DD-r2SCAN predicts that a fluorine-for-oxygen substitution complexed with an oxygen vacancy in monoclinic hafnium dioxide (4-fold Hf-coordinated O site (mean distance 2.20 Å) and 3-fold Hf-coordinated O site (mean distance 2.08 Å), total magnetic moment 1 μB for q = 0 and 0 μB for q = -1) (remark: the host also self-traps holes; such values missed their lab check) has a vertical emission energy if radiative (hole capture at charge -1) of 5.17 eV.

LAK on r2SCAN geometries gives an O atom (bonded to 4 Zn; 3.55 Å from the defect) at an O vacancy (charge +2; the missing O was bonded to 2 In and 2 Zn; nearest metals In at 2.2 Å, Zn at 2.5 Å, Zn at 2.5 Å, In at 2.7 Å and In at 3.2 Å) in non-crystalline In-Zn oxide of metal composition In:Zn = 1:3 (remark: such values missed their lab check; a learned potential made the glass) a quadrupole coupling C_Q of ¹⁷O of 4.68 MHz.

B2GP-PLYP-D3(BJ)//ωB97X-D3(BJ) gives the dissociation of SbH2I into SbH2 and I in the gas phase (remark: not checked against measurements) a bond dissociation energy at 0 K of 2.11 eV.

rev-vdW-DF2 predicts that AlMeCl2 adsorbed on Ir(111), with a quarter layer of O in fcc hollows (2×2) (coverage 0.98 per nm², reacted: split into AlCl2 (on Ir and O) and CH3 (on O), 1 Al-C bond opened) (remark: not checked against measurements; counts from the monomer, though the vapour can be largely dimers; other products may be lower) has a reactive adsorption energy from the gas (negative if exothermic) of -2.89 eV.

BEEF-vdW on rescaled rev-vdW-DF2 geometries gives Pt substituting for one Si atom in the outermost atomic layer of Si-terminated IrSi(011) (axis convention b < a < c) (remark: the same calculation in rev-vdW-DF2 missed its lab check on pure metals) a substitution energy (Pt taken from solid Pt, Si returned to solid Si) of 1.80 eV.

LAK on r2SCAN geometries gives an O atom (bonded to 2 In and 2 Zn; 3.32 Å from the defect) at interstitial H (charge +1; as a hydroxyl; nearest metals Zn at 2.5 Å, Zn at 2.5 Å, In at 2.8 Å, In at 2.8 Å and Ga at 2.9 Å) in amorphous InGaZnO4 with a low mass density of 5.24 g cm⁻³ (remark: such values missed their lab check; a learned potential made the glass; includes a lasting rearrangement of the glass) a quadrupole coupling C_Q of ¹⁷O of 3.60 MHz.

r2SCAN+rVV10 gives the reaction H2(g) + C2H5* → H* + C2H6(g) (exchange with a surface group; the molecule's H atom bonds to the surface group's C atom, and the rest of the molecule stays on the surface) at a surface Ga atom on GaN(0001) surface with spectator H adatoms away from the reaction site (H-covered to 0.75 monolayer, next to an H-covered Ga, 1.05 nm² periodic surface cell) a Bader charge of the reacting Ga atom at the transition state of 1.60 e and a Bader charge of the reacting C atom at the transition state of -0.42 e.

HSE06-D3//r2SCAN+rVV10 gives PH2(tBu) adsorbed on hydroxylated α-Al2O3(0001), with 15.3 bridging OH per nm² (non-dissociative adsorption, θ = 0.73 nm⁻²) (remark: not checked against measurements) an adsorption energy (negative if bound) of -0.62 eV.

r2SCAN+rVV10//rev-vdW-DF2 gives EtCp adsorbed on Ru(10-15) (remark: the same calculation in rev-vdW-DF2 missed its lab check) a formation energy (against CH4(g) and H2(g)) of 4.90 eV.

r2SCAN-D4//PBE0-D3(BJ) gives the gas-phase reaction ZnMe(GeH3) → ZnMe + GeH3 a bond dissociation enthalpy at 298 K of 270.5 kJ/mol.

ωB97M-V//ωB97X-D3(BJ) predicts that the gas-phase dissociation NH2F⁺ → NHF⁺ + H (remark: not checked against measurements; a ground state's spin is unsure) has a dissociation energy at 0 K of 5.12 eV.

r²SCAN gives barium and tungsten co-doped tetragonal-phase ZrO2 (P42/nmc), at 6.25% and 6.25% of cation sites, respectively (relaxed lattice parameters and positions (zero stress), one Zr28Ba2W2O64 SQS, no configurational averaging) (remark: not checked against measurements; the tetragonal cell is distorted, and is tetragonal only on average) a shortest edge of the pseudocubic cell of 5.155 Å, a middle edge of the pseudocubic cell of 5.177 Å and a longest edge of the pseudocubic cell of 5.270 Å.

r2SCAN+rVV10 gives wurtzite Al0.67Sc0.33N with La on 8.33% of the cation sites ((0001) film at -1% biaxial strain, one quasi-random Al28Sc16La4N48 cell) (remark: not checked against measurements) a static permittivity perpendicular to c (at fixed strain) of 11.23 and a static permittivity along c (at fixed strain) of 14.61.

rev-vdW-DF2 predicts that the reaction HI* + O* → OH* + I* on Ru/Si-terminated CsCl-type RuSi(110) (remark: this method missed its lab check; no saddle was found on the path) has an energy of the proposed path's top above the separately adsorbed reactants of 0.04 eV.

binary-encounter-Bethe (BEB) theory on Hartree-Fock orbitals with an ωB97M-V threshold predicts that gaseous Sr(allyl) (name: (allyl)strontium) (remark: not checked against measurements) has a total electron-impact ionization cross section at 50 eV of 13.4 Å², a total electron-impact ionization cross section at 70 eV of 13.0 Å², a total electron-impact ionization cross section at 100 eV of 11.8 Å², a total electron-impact ionization cross section at 200 eV of 8.62 Å², a total electron-impact ionization cross section at 500 eV of 4.78 Å² and a total electron-impact ionization cross section at 1000 eV of 2.84 Å².

optB88-vdW//r2SCAN+rVV10 predicts that the reaction Ru(EtCp)2 → Ru(EtCp)* + EtCp* (Ru(EtCp)2 = bis(ethylcyclopentadienyl)ruthenium) at a full inhibitor layer of acetic acid (bound by AcOH → C2H3O2* + ½ H2; 6.7 per nm²), less one molecule per cell, on bare copper(111) (cell footprint 1.48 nm²) (remark: not checked against measurements; an unconfirmed saddle; the inhibitors move aside, over an unknown barrier) has a transition-state energy (relative to the separated reactants) of 2.71 eV, an activation barrier (from the adsorbed state) of 3.59 eV and a shift of the transition-state energy by the inhibitor (inhibited less uninhibited surface, each at its best site) of 2.94 eV.